Computed values

Task: estimate the r2SCAN result for the hexagonal MoGa₂(101̄0) surface [P6₂22].
Answer: surface energy 1.3 J/m2